According to r2SCAN meta-GGA, chalcopyrite CdSiAs2 has a high-frequency dielectric constant of 11.39, a lowest optical phonon frequency ω_opt(Γ) of 51 cm⁻¹, a maximum zone-center phonon frequency with LO-TO splitting of 399 cm⁻¹ and a max. principal static dielectric constant εs of 14.1. When it is measured, the electronic permittivity is 11.6 (in the basal plane).
At the HSE06 hybrid DFT level, the potassium titanium oxide K6Ti2O7 (P21/c, no. 14) shows a high-frequency dielectric constant of 2.55, a lowest optical phonon frequency ω_opt(Γ) of 9 cm⁻¹ and a maximum zone-center phonon frequency with LO-TO splitting of 848 cm⁻¹.
According to HSE06, on the structure from r2SCAN+U, the manganese vanadium oxide Mn2V3O8 (C2/m, no. 12) has a high-frequency dielectric constant of 5.22.
According to r2SCANh, Zn2SnGeP4 (I-4, no. 82) has a high-frequency dielectric constant of 9.75, a lowest optical phonon frequency ω_opt(Γ) of 95 cm⁻¹ and a maximum zone-center phonon frequency with LO-TO splitting of 391 cm⁻¹.
At the HSE06 hybrid DFT level, LuAl(BO3)2 (R-3, no. 148) shows a high-frequency dielectric constant of 3.09, a lowest optical phonon frequency ω_opt(Γ) of 144 cm⁻¹ and a maximum zone-center phonon frequency with LO-TO splitting of 1434 cm⁻¹.
At the HSE06 hybrid DFT level, SrAl2As2O7 (R32) shows a high-frequency dielectric constant of 2.83, a lowest optical phonon frequency ω_opt(Γ) of 55 cm⁻¹ and a maximum zone-center phonon frequency with LO-TO splitting of 1085 cm⁻¹.
According to r2SCAN meta-GGA, the magnesium hafnium nitride MgHfN2 (I41/amd, no. 141) has a high-frequency dielectric constant of 7.44, a lowest optical phonon frequency ω_opt(Γ) of 134 cm⁻¹, a maximum zone-center phonon frequency with LO-TO splitting of 724 cm⁻¹ and a mean polar phonon frequency of 252 cm⁻¹.
According to r2SCANh, wurtsalt ZnZrN2 (P3m1, no. 156) has a high-frequency dielectric constant of 7.38, a lowest optical phonon frequency ω_opt(Γ) of 103 cm⁻¹ and a maximum zone-center phonon frequency with LO-TO splitting of 749 cm⁻¹.
According to HSEsol, Ga2GeSe (I-42d, no. 122) has a high-frequency dielectric constant of 11.44, a lowest optical phonon frequency ω_opt(Γ) of 69 cm⁻¹ and a maximum zone-center phonon frequency with LO-TO splitting of 310 cm⁻¹.
At the HSE06 hybrid DFT level, the barium lutetium oxide Ba3Lu4O9 (R3, no. 146) shows a high-frequency dielectric constant of 3.76, a lowest optical phonon frequency ω_opt(Γ) of 32 cm⁻¹, a maximum zone-center phonon frequency with LO-TO splitting of 678 cm⁻¹ and a mean polar phonon frequency of 48 cm⁻¹.
At the HSE06 hybrid DFT level, Ba2CuO2Cl (R-3m) shows a high-frequency dielectric constant of 3.23, a lowest optical phonon frequency ω_opt(Γ) of 44 cm⁻¹ and a maximum zone-center phonon frequency with LO-TO splitting of 675 cm⁻¹.
According to r2SCAN meta-GGA, κ-Ga2O3 (Pna21) has a high-frequency dielectric constant of 3.88, a lowest optical phonon frequency ω_opt(Γ) of 78 cm⁻¹, a maximum zone-center phonon frequency with LO-TO splitting of 778 cm⁻¹ and a mean polar phonon frequency of 145 cm⁻¹. In experiments on Ga2O3 (C2/m), the electronic permittivity is 3.7 (from n squared).